- Ag₆InSb in No. 187, Mg at the Ag position (site 1 of 2), 1 of 18 replaced: SOGGA (remark: doubtful) substitution energy -0.40 eV
- MgMnP in No. 129, Ag at the Mg position, 1 of 8 replaced: PET-OMat-S (machine-learned potential) substitution energy 0.83 eV
- Ti₅Sn₃ in No. 193, Bi at the Sn position, 1 of 12 replaced: PBEsol substitution energy 0.64 eV
- fcc copper, Ge substitutional, 1 of 27 replaced: LDA (remark: doubtful: it includes the strain energy of another functional's geometry) substitution energy -0.07 eV
- Hf₂WAl₃ in No. 166, Sn at the Al position, 1 of 12 replaced: HSE06 substitution energy 0.84 eV
- Sr3CaAl8 in R3m, Ba substituting for Sr (next to 12 Al, 3 Ca and 1 Sr), 1 in 12: HSE06 (remark: doubtful) substitution energy 0.20 eV
- Ti₃VFe₄ in No. 123, Mo at the Fe position (8-fold site), 1 of 16 replaced: PBEsol substitution energy 0.93 eV
- LaRu₂Zn₂C in No. 123, B at the C position, 1 of 4 replaced: MACE-MPA-0 (machine-learned potential) substitution energy -0.73 eV
- Hf2Ni9As in P4/mmm, Nb substituting for Hf, 1 in 8: r²SCAN substitution energy 1.00 eV
- vanadium metal in No. 229, Y substitutional, 1 of 32 replaced: SevenNet-0 (machine-learned potential) substitution energy 3.08 eV
- PbFCl-type EuOCl in P4/nmm, N substituting for O, 1 in 8: SevenNet-0 (machine-learned potential) substitution energy 4.60 eV
- VW₂ in No. 139, Ti at the vanadium position, 1 of 9 replaced: MACE-MPA-0 (machine-learned potential) substitution energy 0.17 eV
- Si₄C in No. 5, P at the Si position (site 4 of 5), 1 of 32 replaced: HSE06 substitution energy 1.17 eV
- SrMgAu₅ in No. 119, Pb at the Mg position, 1 of 4 replaced: OFR2 (remark: doubtful: it includes the strain energy of another functional's geometry) substitution energy 1.28 eV
- Ti3Rh2Au in P4/mmm, Nb substituting for Ti (next to 8 Rh and 4 Ti), 1 in 12: MACE-MPA-0 (machine-learned potential) substitution energy 0.99 eV
- Mg₂AuAg in No. 123, Cu at the Mg position, 1 of 16 replaced: r²SCAN substitution energy 0.93 eV
- Ni in Fm-3m, V substituting for Ni, 1 in 27: BEEF-vdW (remark: doubtful) substitution energy -0.78 eV
- 6R-tantalum(IV) selenide in No. 160, As at the Se position (site 1 of 4), 1 of 16 replaced: r2SCAN+D3(BJ) substitution energy 1.12 eV
- Ta₅Mo₃ in No. 107, vanadium at the Ta position (site 1 of 4), 1 of 20 replaced: TM (remark: doubtful: it includes the strain energy of another functional's geometry) substitution energy 0.28 eV
- CsCdInP2 in C2/m, Se substituting for P (3-fold site), 1 in 12: LDA (remark: doubtful: it includes the strain energy of another functional's geometry) substitution energy -0.73 eV
- Mg₂Rh₅AlB₂ in No. 127, C at the B position, 1 of 8 replaced: r²SCAN substitution energy 1.86 eV
- ZrPS in C2/m, Te substituting for S, 1 in 10: HSE06 (remark: doubtful: it includes the strain energy of another functional's geometry) substitution energy 1.95 eV
- CdZn₇Te₈ in No. 156, Ga at the Zn position (site 5 of 7), 1 of 21 replaced: MACE-MPA-0 (machine-learned potential) substitution energy 0.55 eV
- CoNiCuAl₂ in No. 156, Au at the Cu position, 1 of 6 replaced: PBEsol substitution energy -0.39 eV
- 211 MAX phase vanadium aluminium carbide, Pd at the Al position, 1 of 8 replaced: r2SCAN+rVV10 (remark: doubtful: it includes the strain energy of another functional's geometry) substitution energy 0.39 eV
- ZrRh₃Zn₂ in No. 164, Nb at the Zr position, 1 of 6 replaced: HSE06 (remark: doubtful: it includes the strain energy of another functional's geometry) substitution energy 0.86 eV
- Mo₄S₂Se₃Te₃ in No. 1, Br at the Te position (site 3 of 3), 1 of 6 replaced: r2SCAN+D3(BJ)+SOC (remark: doubtful: it includes the strain energy of another functional's geometry) substitution energy 0.38 eV
- Ba₂LaIrO₆ in No. 148, F at the O position, 1 of 18 replaced: optB88-vdW (remark: doubtful: it includes the strain energy of another functional's geometry) substitution energy -1.19 eV
- α-germanium(IV) nitride, Nb at the Ge position (site 2 of 2), 1 of 12 replaced: r²SCAN substitution energy -0.20 eV
- CrCoP in Pnma, Te substituting for P, 1 in 8: MACE-MPA-0 (machine-learned potential) substitution energy 3.00 eV
- Mn₂Al in No. 139, Mg at the Mn position, 1 of 18 replaced: optB88-vdW (remark: doubtful: it includes the strain energy of another functional's geometry) substitution energy 2.11 eV
- MoPd₆Al in No. 123, Ta at the Mo position, 1 of 4 replaced: r²SCAN substitution energy -2.08 eV